Simulation summary

Crystal & Space group & System & Functional & Remark & Result \\
\hline
In$_{2}$Al$_{3}$As$_{4}$P & #160 & - & TASK & - & electron band mass 0.35 mₑ \\
Hf$_{4}$FeNi & #123 & - & DFT-PBEsol & - & elastic modulus C$_{33}$ 191.4 GPa; elastic modulus C$_{44}$ 55.24 GPa; polycrystalline Poisson's ratio ν (Hill average) 0.329; v$_{L}$ (polycrystal) 4.067 km/s; v$_{t}$ (polycrystal) 2.053 km/s; Debye temperature from elastic constants 265.9 K \\
La2FeAlO6 & I4/m & -1.5% biaxial strain in the (001) plane & DFT-HSE06 & not the ground state; doubtful: two programs disagree under PBEsol & magnetization M 0.50 μB per atom \\
ZrWS2Te2 & P3m1 & - & rev-vdW-DF2 & - & D(E) averaged from about 0.2 eV below to about 0.2 eV above E$_{F}$ 0.494 states/eV per atom \\
HfTi$_{2}$V$_{6}$Mn$_{3}$ & #71 & -2.4% (001) biaxial strain & DFT-HSE06 & - & calculated band gap 0.00 eV \\
B2 MnPd & - & -1% (110) biaxial strain & DFT-r2SCAN & not the ground state; doubtful & ⟨v$_{F}$⟩ 5.635 10⁵ m/s \\
Ta3Pd2 & I4/mmm & -2% biaxial strain in the (001) plane & DFT-r2SCAN & - & calculated band gap 0.00 eV \\
PtAl & C2/m & - & HISS & doubtful: it includes the strain energy of another functional's geometry & total energy with respect to the P213 structure 80.24 meV/atom \\